First-principles data

When ZrW4Ti3Si8 (Pm) is calculated with PBE, the total magnetic moment per atom is 0.0 μ_B/atom.
When GdGa3O6 (C2/m) is calculated with MACE-MPA-0 (machine-learned potential), the enthalpy of formation is -2.4 eV atom⁻¹.